InSiS3 in P-31m by rVV10 → mean electron mass 0.18 electron masses